First-principles data

Task: estimate the r²SCAN result for hexagonal MgNi$_2$In(10$\bar{1}$0) surface in #194 (3.7 Å slab).
Answer: work function 4.53 eV

Q: What does GGA-PBEsol give for the (110) surface of TaCuZn2 in P4mm (5.9 Å film)?
A: The work function is 4.41 eV.

Task: estimate the HSE result for the (100) surface of ScNi2Al2 in P4/nmm (3.8 Å film) (remark: doubtful).
Answer: work function 3.96 eV

Task: estimate the HSE result for the (010) surface of BaRu2Ge2 in Fddd (13.1 Å film).
Answer: work function 3.80 eV

Q: What does GGA-PBEsol give for orthorhombic LaRu$_2$AlO$_6$(1 1 0) surface in #31 (8.9 Å slab)?
A: The work function is 3.97 eV.

Q: What does GGA-PBEsol give for rutile-type ruthenium(IV) oxide(1 1 0) surface (15.8 Å slab)?
A: The work function is 5.35 eV.
As measured, RuO2 (P42/mnm) has a work function of 5 eV (approximate, electrode).

Task: estimate the r²SCAN+SOC result for the (001) surface of Ta4InSe4S4 in F-43m (15.6 Å film).
Answer: work function 4.80 eV

Q: What does r²SCAN+D3(BJ) give for orthorhombic TiPdSi(0 0 1) surface in #62 (14.7 Å slab)?
A: The work function is 3.95 eV.